When Li12CaHg (Fm-3c) is calculated with r²SCAN, for the best-conducting or the mean polarisation, the lowest plasmon resonance energy (max-conductivity or avg. polarization) is 7.41 eV.
When Mg2PdGa (F-43m) is calculated with r²SCAN, for the best-conducting or the mean polarisation, the lowest plasmon resonance energy (max-conductivity or avg. polarization) is 1.56 eV.
We ran r²SCAN, for the best-conducting or the mean polarisation on Pd2SnTe6 (P-3m1) and found that its lowest plasmon resonance energy (max-conductivity or avg. polarization) is 17.55 eV.
We ran r²SCAN, for the best-conducting or the mean polarisation on W3SiP2 (Amm2) (wavelength: 633, thickness: 10) and found that its lowest plasmon resonance energy (max-conductivity or avg. polarization) is 23.27 eV.
We ran r²SCAN+rVV10, for the best-conducting or the mean polarisation on NiSeI (Pmmn) and found that its lowest plasmon resonance energy (max-conductivity or avg. polarization) is 3.95 eV.
We ran PBEsol, for the best-conducting or the mean polarisation on Ca2MgIn3 (P3m1) (wavelength: 300, thickness: 10) and found that its lowest plasmon resonance energy (max-conductivity or avg. polarization) is 11.13 eV.
We ran r²SCAN+rVV10, for the best-conducting or the mean polarisation on Ni3Pb2Se2 shandite (remark: above a zero of ε1 at 0.87 eV that is too damped to count) and found that its lowest plasmon resonance energy (max-conductivity or avg. polarization) is 15.27 eV.
We ran PBEsol, for the best-conducting or the mean polarisation on LuPt (Pm-3m) (wavelength: 633, thickness: 10) (remark: above a zero of ε1 at 2.71 eV that is too damped to count) and found that its lowest plasmon resonance energy (max-conductivity or avg. polarization) is 11.28 eV.
We ran r²SCAN, for the best-conducting or the mean polarisation on niobium dioxide (NbO2) (I4_1/amd) and found that its lowest plasmon resonance energy (max-conductivity or avg. polarization) is 2.66 eV.
We ran r²SCAN+rVV10, for the best-conducting or the mean polarisation on Ba3Pt4Sb2 (P-62m) (remark: above a zero of ε1 at 1.80 eV that is too damped to count) and found that its lowest plasmon resonance energy (max-conductivity or avg. polarization) is 3.67 eV.
When Li5Hg3 (R-3m) is calculated with r²SCAN, for the best-conducting or the mean polarisation, the lowest plasmon resonance energy (max-conductivity or avg. polarization) is 5.82 eV.
When HfTiInC (P6_3mc) is calculated with r²SCAN+rVV10, for the best-conducting or the mean polarisation, the lowest plasmon resonance energy (max-conductivity or avg. polarization) is 14.95 eV.
When BaTl4As2 (Cmmm) is calculated with r²SCAN+rVV10, for the best-conducting or the mean polarisation (remark: above a zero of ε1 at 1.13 eV that is too damped to count), the lowest plasmon resonance energy (max-conductivity or avg. polarization) is 10.82 eV.
When Li5Pt4Bi4 (P-43m) is calculated with r²SCAN+rVV10, for the best-conducting or the mean polarisation (remark: above a zero of ε1 at 2.63 eV that is too damped to count), the lowest plasmon resonance energy (max-conductivity or avg. polarization) is 14.13 eV.
When YPt2In7 (I4/mmm) is calculated with r²SCAN, for the best-conducting or the mean polarisation, the lowest plasmon resonance energy (max-conductivity or avg. polarization) is 12.36 eV.
We ran r²SCAN, for the best-conducting or the mean polarisation on Mg2CuAl3 (P6_3/mmc) and found that its lowest plasmon resonance energy (max-conductivity or avg. polarization) is 14.65 eV.
We ran r²SCAN, for the best-conducting or the mean polarisation on BaAcGaSi3 (P3m1) (remark: above a zero of ε1 at 2.38 eV that is too damped to count) and found that its lowest plasmon resonance energy (max-conductivity or avg. polarization) is 12.45 eV.
When Li2NiSi (R-3m) is calculated with r²SCAN, for the best-conducting or the mean polarisation, the lowest plasmon resonance energy (max-conductivity or avg. polarization) is 16.58 eV.
When BaCu2In (R-3m) (wavelength: 555, thickness: 10) is calculated with PBEsol, for the best-conducting or the mean polarisation (remark: above a zero of ε1 at 2.84 eV that is too damped to count), the lowest plasmon resonance energy (max-conductivity or avg. polarization) is 9.57 eV.
When Ba2Bi (I4/mmm) is calculated with r²SCAN+rVV10, for the best-conducting or the mean polarisation, the lowest plasmon resonance energy (max-conductivity or avg. polarization) is 8.97 eV.
We ran r²SCAN, for the best-conducting or the mean polarisation on hexagonal Laves phase zirconium dialuminide and found that its lowest plasmon resonance energy (max-conductivity or avg. polarization) is 16.62 eV.
We ran r²SCAN, for the best-conducting or the mean polarisation on LiSrHg2 (Fm-3m) (remark: above a zero of ε1 at 3.20 eV that is too damped to count) and found that its lowest plasmon resonance energy (max-conductivity or avg. polarization) is 6.64 eV.
When LiPd2Si (Fm-3m) is calculated with r²SCAN, for the best-conducting or the mean polarisation, the lowest plasmon resonance energy (max-conductivity or avg. polarization) is 18.00 eV.
We ran r²SCAN, for the best-conducting or the mean polarisation on LiTiIn4 (Pmmm) (wavelength: 300, thickness: 10) and found that its lowest plasmon resonance energy (max-conductivity or avg. polarization) is 12.17 eV.